* monoclinic PdTeO3 (space group #11), (001) biaxial strain, ε∥ = +2%, ε⊥ = 0: GW (G₀W₀@r2SCAN) calculated smallest direct gap 2.316 eV, median optical transition energy 6.837 eV
* CTe2 (space group Cmce): rSCAN (remark: doubtful: it includes the strain energy of another functional's geometry) relative total energy (Pa-3 phase taken as zero) -4.95 meV/atom
* hexagonal LaMg6Ca (space group #187): PBEsol D(E) averaged from about 0.2 eV below to about 0.2 eV above EF 0.877 states/eV per atom, GH 6.35 GPa, E_Hill 17.91 GPa, elastic modulus C11 40.49 GPa, elastic modulus C12 38.36 GPa, elastic modulus C13 18.03 GPa
* monoclinic Cd4S3Se (space group #6): CHGNet 0.3.0+D3(BJ) (machine-learned potential) atomic volume 26.1 Å^3/atom
* monoclinic SnCa2Ba4GeTe8 (space group #12), shear strain of +3% between the [001] and [010] directions: PBEsol strain energy Es 4.162 meV/atom, τ 1.248 GPa
* tetragonal C8H32N4O16P4 (space group #82), at 1 GPa: r2SCAN+D3(BJ) softest optical mode frequency at q = 0 (negative if unstable) 51.50 cm^-1
* nevskite (bismuth monoselenide), shear strain of +1.5% between the [11-20] and [0001] directions: vdW-DF3-opt2 strain energy Es 0.558 meV/atom, τ 0.411 GPa
* Ba7Al3O2 (space group Cmmm): HSE06 D(E) averaged from about 0.4 eV below to about 0.4 eV above EF 0.518 states/eV per atom
* monoclinic tin(II) pyrophosphate (space group #14), at the lattice parameters of Cu2P2O7: PBEsol electron effective mass 0.49 mₑ
* CaIrInSn (space group Cmc21), at 2 GPa: r2SCAN+SOC atomic volume 21.8 Å^3/atom
* trigonal InB7P6As2 (space group #156): PBEsol heat of formation -0.26 eV atom⁻¹
* tetragonal Ba5P2OSe (space group #123): LDA electron effective mass 0.28 mₑ